{"compound": "amorphous In-Zn-O with In:Zn = 1:5", "system": "In atom (bonded to 5 O; 3.69 Å from the defect) at an O vacancy (charge +2; the missing O was bonded to 4 Zn; nearest metals Zn at 1.7 Å, Zn at 2.1 Å, Zn at 2.9 Å, Zn at 2.9 Å and Zn at 3.0 Å)", "method": "r2SCAN", "remark": "such values missed their lab check, which had only other elements; a learned potential made the glass", "quadrupole coupling constant C_Q of ¹¹⁵In [MHz]": 82, "quadrupolar asymmetry": 0.45}
{"compound": "the gas-phase dissociative electron attachment e⁻ + SiHBrI2 → SiHI2⁻ + Br", "method": "PBE0-D3(BJ)//ωB97X-D3(BJ)", "remark": "not checked against measurements", "thermodynamic threshold (T = 0 K) [eV]": 1.01}
{"compound": "single In atom on freestanding pristine monolayer 1H-MoSe2", "system": "as-landed position, N_sheet = 81 with PBC", "method": "HSE06+rVV10 on r2SCAN+rVV10 geometries", "remark": "the spin state depends on the k-mesh", "absolute HOMO level on the vacuum scale, atom side [eV]": -3.96, "LUMO energy relative to the vacuum level on the atom's side [eV]": -3.54}
{"compound": "cyclo[CH(SiH)CHCHCHCH] adsorbed on Si-terminated CoSi2(111)", "method": "RPBE//rev-vdW-DF2", "remark": "the same calculation in rev-vdW-DF2 missed its lab check", "formation energy taking SiH4(g), CH4(g) and H2(g) as reference states [eV]": 6.33}